DFT results

1. atomic P on the Si-terminated hexagonal MoSi2(10-11) surface, P areal density 1.4 nm⁻², minimum-energy site: rev-vdW-DF2 vibrational wavenumber of P in the frozen host (lowest of its three modes) 158 cm⁻¹, wavenumber ν̃ of the second highest of three localised phosphorus vibrations in a static lattice 227 cm⁻¹, P vib. freq. (fixed host, max. of 3 modes) 300 cm⁻¹
2. atomic phosphorus incorporated interstitially just below the Si-terminated (10-12) facet of NbSi2, P areal density 1.0 nm⁻², energetically preferred site in the top 2.15 Å of the solid: rev-vdW-DF2 (remark: a host atom moved far off its site; metastable, as a structure with a displaced host atom lies over 1 eV lower) vibrational wavenumber of P in the frozen host (lowest of its three modes) 203 cm⁻¹, wavenumber ν̃ of the second highest of three localised phosphorus vibrations in a static lattice 253 cm⁻¹, P vib. freq. (fixed host, max. of 3 modes) 429 cm⁻¹